DFT results

[DFT-HSE06] wurtzite GaN co-doped with Ca (25% of cation sites) and Ge (25% of cation sites), cell and ions relaxed to zero stress, single Ga24Ca12Ge12N48 SQS cell (remark: this method missed its lab check): calculated band gap (counting any defect levels) = 1.91 eV
[DFT-PBEsol] m-Hf0.5Zr0.5O2 (space group P21/c) with substitutional La at 3.12% and Sc at 3.12% of cation sites plus charge-compensating vacancies at 1.56% of O sites, cell and ions relaxed to zero stress, single Hf15Zr15LaScO63 SQS cell (remark: not checked against measurements): calculated band gap (counting any defect levels) = 3.51 eV
[HSE06 on r2SCAN+rVV10 geometries] tetragonal (P42/nmc) HfO2 with Y on 6.25% of the cation sites and Ta on 6.25% of the cation sites, clamped to the polar phase's (001) plane at 0% biaxial strain, in its own lowest orientation, one quasi-random Hf28Y2Ta2O64 cell (remark: not checked against measurements; the tetragonal cell is distorted, and is tetragonal only on average): calculated band gap (counting any defect levels) = 5.53 eV
[HSE06 on r2SCAN+rVV10 geometries] polar orthorhombic (Pca2_1) HfO2, V on 12.5% of cation sites, compensating cation vacancies on 3.12% of cation sites, stress-free, single Hf27V4O64 special quasirandom structure, collective polarization reversal through the Pbcm intermediate with oxygen crossing the cation planes: calculated band gap (at the transition state) = 2.86 eV
[DFT (LDA)] NaCl-type GaN with Lu substituting 4.17% of the cations, cell and ions relaxed to zero stress, single Ga46Lu2N48 SQS cell (remark: the same calculation in HSE06 missed its lab check): calculated band gap (counting any defect levels) = 0.47 eV
[DFT-HSE06] monoclinic (P21/c) Hf0.5Zr0.5O2 with La on 6.25% of the cation sites and compensating vacancies on 1.56% of the O sites, stress-free, one quasi-random Hf15Zr15La2O63 cell (remark: not checked against measurements): calculated band gap (counting any defect levels) = 5.08 eV
[r2SCAN+rVV10] layered hexagonal (held flat) GaN with Zn on 8.33% of the cation sites and Ta on 4.17% of the cation sites, stress-free, one quasi-random Ga42Zn4Ta2N48 cell (remark: the same calculation in HSE06 missed its lab check): calculated band gap (counting any defect levels) = 1.78 eV
[rev-vdW-DF2 with spin-orbit coupling] bilayer of MoSSe (S-Mo-Se from the bottom) on MoSSe (Se-Mo-S from the bottom) in AbA BaB stacking, stacking listed bottom to top, anions in uppercase (remark: not checked against measurements): calculated band gap = 0.95 eV
[DFT-HSE06] O-deficient, Ba-doped monoclinic HfO2 (P21/c), 9.38% of cation sites holding Ba and 4.69% of O sites empty for charge neutrality, cell and ions relaxed to zero stress, single Hf29Ba3O61 SQS cell (remark: not checked against measurements): calculated band gap (counting any defect levels) = 4.97 eV
[DD-PBE0 on r2SCAN+rVV10 geometries] RP Sr3Ti2O7, (001) film at +2% biaxial strain, space group Fmm2 (remark: not checked against measurements; functionals give different space groups): calculated band gap = 3.74 eV
[HSE06 on r2SCAN+rVV10 geometries] wurtzite ZnO doped with 25% Be on the cation sites, cell and ions relaxed to zero stress, single Zn36Be12O48 SQS cell (remark: this method missed its lab check): calculated band gap (counting any defect levels) = 3.42 eV
[HSE06 on r2SCAN+rVV10 geometries] polar o-HfO2 co-doped on the cation sublattice with Y (6.25%) and Ta (6.25%), stress-free, single Hf28Y2Ta2O64 special quasirandom structure, collective polarization reversal through the Pbcm intermediate with oxygen crossing the cation planes: calculated band gap (at the transition state) = 5.29 eV